DFT results

Formula & Method & Remark & Result \\
\hline
isolated Ru adatom at the B-type step (triangular microfacet) on Mg(0001) & DFT (PBEsol) & the same calculation in r2SCAN+rVV10 missed its lab check on barriers; the adatom is metastable, as it's lower once it enters or rearranges the surface; it may sink or react before it hops; functionals disagree on its spin & hopping barrier on the upper terrace 0.060 eV; hopping barrier along the step's foot 0.199 eV; barrier for descending the step by exchange, from its upper edge 0.060 eV; Ehrlich-Schwoebel barrier by exchange (descent saddle less terrace saddle) 0.000 eV \\
single Ir adatom at an A step (with a square microfacet) of Ag(111) & RPBE & the same calculation in r2SCAN+rVV10 missed its lab check on barriers; the adatom is metastable, as it's lower once it enters or rearranges the surface & hopping barrier on the upper terrace 0.132 eV; hopping barrier along the step's foot 0.617 eV; barrier for descending the step by a hop, from its upper edge 0.818 eV; Ehrlich-Schwoebel barrier by a hop (descent saddle less terrace saddle) 0.563 eV; barrier for descending the step by exchange, from its upper edge 0.038 eV; Ehrlich-Schwoebel barrier by exchange (descent saddle less terrace saddle) -0.216 eV \\